Computed values

crystal & space group & case & functional & remark & result \\
\hline
RhAl₆Ge₂ & P6̄2m & - & DFT-r2SCAN & - & cell volume per atom 16 Å^3/atom \\
ZnCdSn₂S₂Cl₄ & C2/m & - & GW (G0W0@r2SCAN) & - & theoretical band gap 3.7 eV \\
Ga2AlP3 & Cc & (010) surface, 17.3 Å film & TASK & - & ionization energy 5.7 eV \\
BaLa₄ & I4/mmm & (101) facet, 3.7 Å film & PET-OMat-S (machine-learned potential) & - & E_surf 0.6 J/m^2 \\
D019 Mg₃Y & - & Al(Mg), 1 in 18 & DFT-HSE06 & - & density of electronic states g(E) within roughly 0.4 eV on either side of the Fermi level 0.573 states/eV per atom \\
Sr₂Au₂Bi & - & thin (110)-oriented layer, about 14 Å thick (on the ordered crystal's own axes), with Ca for the outermost Sr & DFT-r2SCAN & doubtful & work function Φ 3.1 eV \\
In₆Sn₇ & R3̄m & (0001) facet, 10.1 Å film & DFT-PBEsol & - & E_surf 0.5 J/m^2 \\
Ti₃Sn & Pm3̄m & Bi(Ti), 1 in 24 & DFT-PBEsol & - & density of electronic states g(E) within roughly 0.4 eV on either side of the Fermi level 1.330 states/eV per atom \\